Calculated properties

With HSE, we obtain for Cl1 F3 K2 Pd1 (P1) a calculated bandgap of 3.78 eV.

Calculations on Ba1 Cu1 P1 (P2_13) with r2SCAN+rVV10 yield a modulus of rigidity of 24.9 GPa and an elastic modulus of 65.7 GPa.